DFT results

Gd2Pb2O7 pyrochlore
functional: r2SCAN
electron effective mass: 0.34 m_e

orthorhombic K2F3 in Imma, orthorhombic
functional: r2SCAN
electron effective mass: 7.50 m_e

trigonal SnGaBaH in P3m1, trigonal
functional: r2SCAN
electron effective mass: 0.05 m_e

monoclinic Nb2BaN4 in Cc, monoclinic
functional: r2SCAN
electron effective mass: 1.80 m_e

cubic CrSbS in P2_13, cubic
functional: r2SCAN
electron effective mass: 2.20 m_e

monoclinic Co2Ag2GeO6 in C2/m, monoclinic
functional: r²SCAN+U
electron effective mass: 0.42 m_e

CuTeF6 in P-1
functional: r2SCAN
electron effective mass: 1.30 m_e

BaAg2GeSe4 in I222
functional: r²SCAN+rVV10
electron effective mass: 0.44 m_e

YI2 in R3m
functional: r²SCAN+rVV10
electron effective mass: 2.90 m_e

orthorhombic ZnPt(NH3)4(C2O4)2·4H2O in Immm, orthorhombic
functional: r²SCAN+rVV10
electron effective mass: 23.00 m_e

trigonal Fe2GdBa3O9 in P3m1, trigonal
functional: r²SCAN+U
electron effective mass: 3.50 m_e

monoclinic V4KO8 in C2/m, monoclinic
functional: r²SCAN+U
electron effective mass: 3.70 m_e

Li2CrO4 in R-3
functional: r2SCAN
electron effective mass: 30.00 m_e

monoclinic ScCa2NaCl8 in P2/m, monoclinic
functional: r²SCAN+rVV10
electron effective mass: 15.00 m_e

monoclinic PrLaTl2S4 in P2/m, monoclinic
functional: r²SCAN+rVV10
electron effective mass: 1.20 m_e

trigonal V2AlBa2F11 in P3_2, trigonal
functional: r²SCAN+U
electron effective mass: 1.30 m_e

Tl3IF2 in P21/m
functional: r²SCAN+rVV10
electron effective mass: 0.48 m_e

KH2PO4 in P21/c
functional: r2SCAN
electron effective mass: 0.53 m_e

C7H6CoN4 in C2/c
functional: r²SCAN+rVV10
electron effective mass: 46.00 m_e

hexagonal PbRbAs in P6_3mc, hexagonal
functional: r²SCAN+rVV10
electron effective mass: 0.30 m_e

Li2PtCl4 in P4/mmm
functional: r2SCAN
electron effective mass: 0.74 m_e

orthorhombic NiK2Te2 in Immm, orthorhombic
functional: r²SCAN+rVV10
electron effective mass: 0.58 m_e

laurionite (PbOHCl)
functional: r2SCAN
electron effective mass: 0.96 m_e

triclinic C26H26S2 in P-1, triclinic
functional: r²SCAN+rVV10
electron effective mass: 4.80 m_e